Computed values

We ran HSE06 on Se on S's site beside a vacancy of S in the same plane in free-standing monolayer 2H-WS2 (remark: not checked against measurements) and found that its ΔH_f for q = 0 with solid Se and α-S as reservoirs is 3.44 eV.